DFT results

Crystal & Case & Functional & Remark & Result \\
\hline
gas-phase reaction InCl2(NHEt) → InHCl2 + HN=CHMe & - & ωB97M(2)//PBE0-D3(BJ) & not checked against measurements & activation enthalpy at 298 K (one step) 148.1 kJ/mol \\
gas-phase reaction BCl2(NHEt) → BCl2(NH2) + C2H4 & - & ωB97M-V//PBE0-D3(BJ) & not checked against measurements & activation enthalpy at 298 K (one step) 343.3 kJ/mol; Gibbs energy of activation at 298 K and 1 bar (one step) 342 kJ/mol; Gibbs energy of activation at 500 K and 1 bar (one step) 341 kJ/mol; Gibbs energy of activation at 700 K and 1 bar (one step) 340 kJ/mol \\
gas-phase reaction SiHBr3 → SiBr2 + HBr & - & r2SCAN+rVV10//PBE0-D3(BJ) & the same calculation in ωB97M-V missed its lab check on main-group barriers & activation enthalpy at 298 K (one step) 232.2 kJ/mol \\
the gas-phase ligand exchange Ta(CH3)3Cl2 + SiH2Cl2 → Ta(CH3)2Cl3 + SiH2ClCH3 & - & PW6B95-D3(BJ)//ωB97X-D3(BJ) & not checked against measurements & activation enthalpy at 298 K (from separated reactants, singlet path) 124.3 kJ/mol \\
gas-phase reaction HfCp(NMe2)3 + NH3 → Hf(NH2)(NMe2)3 + CpH & - & ωB97M-V//PBE0-D3(BJ) & not checked against measurements; the barrier from the reactants' complex may be much higher & activation enthalpy at 298 K (one step, from separated reactants) 128.9 kJ/mol; Gibbs energy of activation at 298 K and 1 bar (one step, from separated reactants) 173 kJ/mol; Gibbs energy of activation at 500 K and 1 bar (one step, from separated reactants) 204 kJ/mol; Gibbs energy of activation at 700 K and 1 bar (one step, from separated reactants) 235 kJ/mol \\
gas-phase reaction HfCp2Cl2 + cyclo[CH2SiH2CH2SiH2] → Hf(CH2SiH2CH2SiH2Cl)Cp2Cl & second reactant: a molecular model of a carbosilane ring of two Si; surface modeled: a low-k organosilicate & r2SCAN-D4//ωB97X-D3(BJ) & not checked against measurements; another of the model's groups binds in the highest saddle, which may lie too low & activation enthalpy at 298 K (from separated reactants, singlet path) 164.5 kJ/mol \\
gas-phase reaction TaF4(NEt2) → TaF4(NHEt) + C2H4 & - & PBE0-D3(BJ) & not checked against measurements & activation enthalpy at 298 K (one step) 284.9 kJ/mol; activation entropy at 298 K and 1 bar (one step) 11 J/(mol K) \\
gas-phase reaction Mo(OEt)5 → MoH(OEt)4 + MeCHO & - & ωB97M(2)//PBE0-D3(BJ) & not checked against measurements; the saddle lies below the separated products & activation enthalpy at 298 K (one step) 176.2 kJ/mol \\
gas-phase reaction HCl + Si(OCH3)(OSiH3)3 → Si(OH)(OSiH3)3 + CH3Cl & second reactant: a molecular model of a methoxy group; surface modeled: silica & PW6B95-D3(BJ)//ωB97X-D3(BJ) & not checked against measurements & activation enthalpy at 298 K (from separated reactants, singlet path) 218.1 kJ/mol \\
reaction of WF6 with SiHCl3 to form W(SiCl3)F5 and HF in the gas phase & - & PW6B95-D3(BJ)//ωB97X-D3(BJ) & not checked against measurements & activation enthalpy at 298 K (from separated reactants, singlet path) 222.5 kJ/mol \\
gas-phase reaction Zr(tBu)Cl3 → ZrHCl3 + Me2C=CH2 & - & ωB97M(2)//PBE0-D3(BJ) & not checked against measurements & activation enthalpy at 298 K (one step) 122.5 kJ/mol \\
gas-phase reaction Hf(CH3O)(MeCp)2(CH3) + Si(OH)(NH2)3 → Hf(OSi(NH2)3)(CH3O)(MeCp)(CH3) + MeCpH & second reactant: a molecular model of a silanol on nitride; surface modeled: silicon nitride; MeCpH: 1-methylcyclopentadiene & ωB97M-V//ωB97X-D3(BJ) & not checked against measurements & activation enthalpy at 298 K (from separated reactants, singlet path) 44.0 kJ/mol \\
the gas-phase reaction GeMe4 + NH3 → GeMe3(NH2) + CH4 & - & ωB97M-V//PBE0-D3(BJ) & not checked against measurements; the barrier from the reactants' complex may be much higher & activation enthalpy at 298 K (one step, from separated reactants) 228.7 kJ/mol; Gibbs energy of activation at 298 K and 1 bar (one step, from separated reactants) 267 kJ/mol; Gibbs energy of activation at 500 K and 1 bar (one step, from separated reactants) 295 kJ/mol; Gibbs energy of activation at 700 K and 1 bar (one step, from separated reactants) 322 kJ/mol \\
gas-phase reaction AlMeCl2 + H2O → AlMeCl(OH) + HCl & - & ωB97M-V & not checked against measurements; the saddle lies below the separated products; the reactants first form a complex; the barrier from the reactants' complex may be much higher & activation enthalpy at 298 K (one step, from separated reactants) -11.2 kJ/mol; Gibbs energy of activation at 298 K and 1 bar (one step, from separated reactants) 34 kJ/mol; Gibbs energy of activation at 500 K and 1 bar (one step, from separated reactants) 65 kJ/mol; Gibbs energy of activation at 700 K and 1 bar (one step, from separated reactants) 95 kJ/mol; activation entropy at 298 K and 1 bar (one step, from separated reactants) -151 J/(mol K) \\
the gas-phase reaction Sn(iPr)(NMe2)3 + NH3 → Sn(NH2)(NMe2)3 + C3H8 & - & PBE0-D3(BJ) & not checked against measurements; the barrier from the reactants' complex may be much higher & activation enthalpy at 298 K (one step, from separated reactants) 155.7 kJ/mol; activation entropy at 298 K and 1 bar (one step, from separated reactants) -158 J/(mol K) \\
reaction of TiI4 with SiH4 to form Ti(SiH3)I3 and HI in the gas phase & - & CCSD(T)//ωB97X-D3(BJ) & not checked against measurements; its basis overbinds saddles with such heavy atoms, so the barrier is probably too low & activation enthalpy at 298 K (from separated reactants, singlet path) 195.9 kJ/mol \\